{"formula": "In₅Al₃P₄Sb₄", "sg": "R3m", "case": "-0.8% (0001) biaxial strain", "xc": "HSE06", "theoretical smallest direct gap [eV]": 0.232, "E(ε) − E(0) [meV per atom]": 1.461, "average in-plane stress (σxx + σyy)/2 (tensile > 0) [GPa]": -1.043}
{"formula": "CsBiF₄", "sg": "C2", "xc": "HSE06", "remark": "doubtful: it relaxed to a cell whose proportions differ from the given one's by over 8%", "ΔEf [eV per atom]": -2.6}